First-principles data

In experiments on CdGeP2 (I-42d), the band gap is 1.72 eV (chalcopyrite, 298 K, direct). With optB88-vdW, we obtain for chalcopyrite CdGeP2 a calculated widest DOS gap near the Fermi level EF of 0.738 eV and a calculated HOMO-LUMO energy gap ΔEHL of 0.738 eV.

With PBEsol+D3, we obtain for substitutional germanium on the phosphorus site (Ge(P)) (site 4 of 5) in B6 P5 Sb1 in Cm, #8 (1 in 10) a calculated widest DOS gap near the Fermi level EF of 0.334 eV and a calculated HOMO-LUMO energy gap ΔEHL of 0.000 eV.